r²SCAN+rVV10 predicts that a Pb₃CaSe₄(3 1 0) slab (Pm-3m) has a surface energy per unit area of 0.50 J/m2.
r²SCAN+rVV10 gives the (001) surface of Er2ZnGe4 (Amm2) a surface energy per unit area of 1.20 J/m2.
DFT (r2SCAN) gives an antiperovskite AlSc₃C(3 1 0) slab (Pm-3m) a surface energy per unit area of 1.92 J/m2.
r²SCAN+rVV10 predicts that a C₂F₄(1 0 2) slab (P2₁/c) has a surface energy per unit area of 0.15 J/m2.